Simulation summary

Stillinger-Weber (force field) gives ordered CdSe0.5Te0.5 [R3m] (+3% (0001) biaxial strain) an average volume per atom of 31.9 A^3/atom.